Computed values

Crystal	Space group	System	Method	Remark	Result
Ni3In	No. 194	Fe substituting for Ni (Fe_{Ni}), substituted fraction x = 1/18	DFT (r2SCAN)	-	mean density of states in a window of roughly ±0.4 eV centred on EF 0.805 states/eV per atom; spin polarisation near the Fermi level -36.06 %; total spin magnetic moment of the cell 6.895 μB; highest spin moment of any atom 3.115 μB
Ge10SiC	Cm	neutral Ge vacancy (site 2 of 10), 36-atom cell	DFT-PBEsol	doubtful: the average over energy may be far from the value at the Fermi level itself, and can even change the other way	mean density of states in a window of roughly ±0.4 eV centred on EF 0.203 states/eV per atom
Ru3GaAl2	Cmmm	neutral Ga-on-Al antisite, 24-atom cell	r2SCAN+SOC	-	mean density of states in a window of roughly ±0.4 eV centred on EF 0.733 states/eV per atom
2Ha-TaSe2	-	Fe substituting for Ta (Fe_{Ta}), substituted fraction x = 1/8	hybrid DFT (HSE06)	-	mean density of states in a window of roughly ±0.4 eV centred on EF 0.267 states/eV per atom; spin polarisation near the Fermi level -22.48 %; total spin magnetic moment of the cell 3.36 μB; highest spin moment of any atom 2.849 μB
Y3CuAl3Si2	No. 157	Sn substituting for Al (Sn_{Al}), substituted fraction x = 1/9	HSE12s	-	mean density of states in a window of roughly ±0.4 eV centred on EF 0.304 states/eV per atom
Mo2WNi3P3	No. 38	-	DFT-PBEsol	-	mean density of states in a window of roughly ±0.4 eV centred on EF 0.634 states/eV per atom; formation energy referenced to the P-62m phases of WNiP and MoNiP -2.335 meV per atom
Ta2W3MoN6	No. 156	neutral vacancy on the N sublattice (V_{N}) (next to 4 W), 48-site supercell	hybrid DFT (HSE06)	-	mean density of states in a window of roughly ±0.4 eV centred on EF 0.414 states/eV per atom
FeB-type TiSi	No. 62	Cd substituting for Si (Cd_{Si}), substituted fraction x = 1/16	vdW-DF	-	mean density of states in a window of roughly ±0.4 eV centred on EF 0.492 states/eV per atom
MgCuSb	Cmc21	Sn substituting for Sb, 1 in 8	DFT-PBEsol	-	mean density of states in a window of roughly ±0.4 eV centred on EF 0.157 states/eV per atom
Rh3Al	P4/mbm	Co substituting for Rh (12-fold site), 1 in 24	r2SCAN+rVV10	-	mean density of states in a window of roughly ±0.4 eV centred on EF 0.769 states/eV per atom; spin polarisation near the Fermi level -1.17 %; total spin magnetic moment of the cell 2.085 μB; highest spin moment of any atom 1.985 μB
W2TiSiC4	No. 156	-	hybrid DFT (HSE06)	doubtful: the average over energy may be far from the value at the Fermi level itself, and can even change the other way	mean density of states in a window of roughly ±0.4 eV centred on EF 0.317 states/eV per atom
Zr2TiMnS6	No. 146	neutral vacancy on the S sublattice (V_{S}) (site 2 of 2), 30-site supercell	DFT-PBEsol	-	mean density of states in a window of roughly ±0.4 eV centred on EF 0.566 states/eV per atom; spin polarisation near the Fermi level -18.33 %; total spin magnetic moment of the cell 10.95 μB; highest spin moment of any atom 3.645 μB
Ce2NiGa10	No. 139	neutral Ga self-interstitial (Ga_{i}), 26-site supercell	DFT (r2SCAN)	doubtful: the cells may be in different spin or electronic states, so their differences needn't come from the stated change	mean density of states in a window of roughly ±0.4 eV centred on EF 0.487 states/eV per atom; spin polarisation near the Fermi level 38.88 %; total spin magnetic moment of the cell 4.582 μB; highest spin moment of any atom 1.042 μB
NiAuSn4	P21/c	-	MS0	-	mean density of states in a window of roughly ±0.4 eV centred on EF 0.413 states/eV per atom
Ta3V8Au	No. 156	neutral vacancy on the Ta sublattice (v_{Ta}) (next to 4 Ta and 12 V), 36-site supercell	HSE12s	-	mean density of states in a window of roughly ±0.4 eV centred on EF 0.778 states/eV per atom
PtGaGe	No. 216	neutral Ge antisite on the Pt site (Ge_{Pt}), 24-site supercell	DFT (LDA)	-	mean density of states in a window of roughly ±0.4 eV centred on EF 0.327 states/eV per atom